Computed values

compound; symmetry; system; theory; remark; result
monoclinic TiNb2HfO8; C2; -; HSE06; -; "density of states within about 0.4 eV of the Fermi energy 0.106 states/eV per atom; largest local spin magnetic moment μ_spin 0.752 μB"
rhombohedral Al2W5C3; R-3m; substitutional Re on the W site (site 3 of 3), 1 in 20; PBEsol; doubtful: the cells may differ in a second way, such as a distortion that only some of them made, so their differences needn't come from the stated change; density of states within about 0.4 eV of the Fermi energy 0.575 states/eV per atom
tetragonal SnSe; I4/mmm; substitutional S on the Se site, 1 in 18; PBEsol; -; density of states within about 0.4 eV of the Fermi energy 0.173 states/eV per atom
hexagonal Nb3TiS6; P6_322; substitutional P on the S site, 1 in 24; r2SCAN; -; "density of states within about 0.4 eV of the Fermi energy 0.242 states/eV per atom; degree of spin polarisation around E_F 45.15 %; total spin magnetic moment of the cell 3.059 μB; largest local spin magnetic moment μ_spin 0.841 μB"